r2SCAN meta-GGA predicts that PbICl in Pnma has an electronic contribution to the dielectric constant of 6.65.
r2SCAN meta-GGA predicts that BaMgS₂ in Cmc2₁ has an electronic contribution to the dielectric constant of 4.41.
r2SCAN meta-GGA gives BaSrTh₂N₄ in P6₃/mmc an electronic contribution to the dielectric constant of 7.42.
r2SCAN meta-GGA gives Sr₃Ga₂N₄ in Pnna an electronic contribution to the dielectric constant of 5.54, a frequency of the lowest-lying optic mode at the zone centre of 35 cm^-1 and a frequency of the highest optical mode at the Γ point (LO–TO splitting included) of 647 cm^-1.